Simulation summary

gas-phase abstraction pathway from SiHF3 + H to SiF3 + H2 | ωB97X-D3(BJ) | distance between the Si and H atoms of the reacting bond in the first reactant 1.46 Å | Mayer bond order of the reacting Si-H bond in the first reactant 0.97 | Hirshfeld charge of Si in the first reactant 0.61 e
the intermediate in the aqueous cleavage of the Si-H bond of SiH(SiH3)2-H (a cluster model of silicon) by water (helped by NH3), 3 further explicit waters, etchant at 1 mol/L, associative path; at this point: adduct | B3LYP-D4/C-PCM | length of the Si–H bond to the leaving group 1.498 Å | internuclear separation R(Si–O) of the new bond 1.939 Å | angle θ between the newly formed bond and the bond to the leaving group (LG) 88 degrees
the reactant complex of the gas-phase oxidative addition Ru(cymene) + SiH2Cl2 → RuH(SiHCl2)(cymene), triplet; cymene: p-cymene | ωB97X-V | scissile Si–H bond distance 1.47 Å | Si–H Mayer BO (bond cleaved in the reaction) 0.94 | separation of the ruthenium and silicon atoms between which the reaction forms a bond 5.22 Å | Ru-Si Mayer bond order (bond formed by the reaction) 0.00 | separation of the ruthenium and hydrogen atoms between which the reaction forms a bond 4.38 Å | Ru-H Mayer bond order (bond formed by the reaction) 0.00
gaseous SiH2(nPr)⁺, singlet, cation of: dihydrido(propyl)silicon | ωB97X-D3(BJ) | distance from the silicon centre to a ligand hydrogen atom 1.473 Å | distance from the silicon centre to a ligand carbon atom 1.832 Å | smallest C–Si–H valence angle 119 degrees | widest angle at silicon between Si–C and Si–H bonds 124 degrees | angle H-Si-H 116 degrees
TS(Mo(CO)5 + SiH4 → MoH(SiH3)(CO)5, gas-phase oxidative addition), singlet path, step 2 of 2 | ωB97X-D3(BJ) | scissile Si–H bond distance 3.03 Å | Si–H Mayer BO (bond cleaved in the reaction) 0.00 | separation of the molybdenum and silicon atoms between which the reaction forms a bond 2.60 Å | Mo-Si Mayer bond order (bond formed by the reaction) 0.70 | separation of the molybdenum and hydrogen atoms between which the reaction forms a bond 1.74 Å | Mo-H Mayer bond order (bond formed by the reaction) 0.71
gaseous SiH(NsBu2)⁻, doublet, anion of: (di-sec-butylamido)hydridosilicon | ωB97X-D3(BJ) (remark: more diffuse functions might bind the anion more) | distance from the silicon centre to a ligand hydrogen atom 1.544 Å | distance between Si and N 1.812 Å | hydrogen–silicon–nitrogen angle 96 degrees
gaseous SiH2 | PBE0-D3(BJ) | d_Si-H (central atom-ligand bond) 1.525 Å | intrinsic atomic orbital charge on the central Si 0.23 e | net atomic charge of the central silicon atom by Bader partitioning 1.36 e
the gas-phase oxidative addition Rh(acac) + SiH4 → RhH(SiH3)(acac), acac: acetylacetonate | ωB97X-D3(BJ) (remark: the bond is only partly broken in the product) | Si···H distance for the cleaved bond in the product 1.64 Å | Mayer bond order of the broken Si-H bond in the product 0.61 | r_Rh–Si (new bond, product geometry) 2.14 Å | Mayer bond order between the newly bonded Rh and Si atoms in the product 0.99 | r_Rh–H (new bond, product geometry) 1.72 Å | Mayer bond order between the newly bonded Rh and H atoms in the product 0.36
SiH2Cl2 + Zn(C2H5)2 → SiHCl2CH2CH3 + ZnH(C2H5) (gas-phase ligand exchange) | ωB97X-D3(BJ) | distance between the Si and H atoms of the reacting bond in the first reactant 1.47 Å | Mayer bond order of the reacting Si-H bond in the first reactant 0.94 | Hirshfeld charge of Si in the first reactant 0.35 e | Zn–C bond length (reacting bond, second reactant) 1.96 Å | MBO(Zn–C) for the reacting bond in the second reactant 0.97 | net atomic charge of Zn in the second reactant from Hirshfeld analysis 0.48 e
second transition state in the aqueous cleavage of the Si-H bond of Si(SiH3)(CH3)(OH)-H (a cluster model of silicon with carbon) by HF2⁻, 3 further explicit waters, etchant at 1 mol/L, associative path; at this point: Si-H breaks and H transfer | B3LYP-D4/C-PCM | length of the Si–H bond to the leaving group 1.765 Å | modulus of the imaginary frequency ωi 424 1/cm
second transition state in the aqueous cleavage of the Si-H bond of Si(SiH3)F2-H (a cluster model of silicon) by HF, 3 further explicit waters, etchant at 1 mol/L, associative path; at this point: Si-H breaks and H transfer | B3LYP-D4/C-PCM | length of the Si–H bond to the leaving group 1.781 Å | modulus of the imaginary frequency ωi 648 1/cm
second transition state in the aqueous cleavage of the Si-H bond of Si(GeH3)3-H (a cluster model of SiGe) by HF, 3 further explicit waters, etchant at 1 mol/L, associative path; at this point: Si-H breaks and H transfer | B3LYP-D4/C-PCM | length of the Si–H bond to the leaving group 1.824 Å | modulus of the imaginary frequency ωi 797 1/cm
second transition state in the aqueous oxidation of the Si-H bond of SiH2(GeH3)-H (a cluster model of SiGe) by peracetic acid, 3 further explicit waters, etchant at 1 mol/L, multistep oxidation; at this point: H-O forms, Si-H breaks, O-O breaks and H transfer | B3LYP-D4/C-PCM | length of the Si–H bond to the leaving group 1.557 Å | modulus of the imaginary frequency ωi 582 1/cm
the transition state of the gas-phase ligand exchange SiH3N(CH3)2 + AlI3 → SiH2IN(CH3)2 + AlHI2, singlet path | ωB97X-D3(BJ) | bond-breaking Si···H distance 1.76 Å | Mayer bond order (MBO) of the Si–H bond being broken 0.40 | bond-breaking Al···I distance 2.54 Å | Mayer bond order (MBO) of the Al–I bond being broken 0.83 | r(Si–I) for the bond being formed 2.88 Å | Mayer bond index for the forming Si-I bond 0.46
second transition state in the aqueous oxidation of the Si-H bond of Si(SiH3)F2-H (a cluster model of silicon) by H2O2, 3 further explicit waters, etchant at 1 mol/L, multistep oxidation; at this point: H-O forms, Si-H breaks, O-O breaks and H transfer | B3LYP-D4/C-PCM | length of the Si–H bond to the leaving group 1.590 Å | modulus of the imaginary frequency ωi 662 1/cm
intermediate of the gas-phase oxidative addition Rh(EtCp) + SiH4 → RhH(EtCp)(SiH3), triplet, with both the old and the new bonds | ωB97X-D3(BJ) | scissile Si–H bond distance 1.81 Å | Si–H Mayer BO (bond cleaved in the reaction) 0.41 | separation of the rhodium and silicon atoms between which the reaction forms a bond 2.35 Å | Rh-Si Mayer bond order (bond formed by the reaction) 0.78 | separation of the rhodium and hydrogen atoms between which the reaction forms a bond 1.62 Å | Rh-H Mayer bond order (bond formed by the reaction) 0.58